formula  case  functional  remark  saddle-point imaginary-mode frequency (lower bound) [1/cm]
amorphous SiO2 with a surface OH density of 4.1 nm⁻²  reaction O-H* + SiMe(NMe2)3 → O-SiMe(NMe2)2* + HNMe2 (first ligand exchange), computational cell spanning 1.45 nm^2  r2SCAN+rVV10  one patch of a glass that a learned potential made; so low a frequency is only rough  108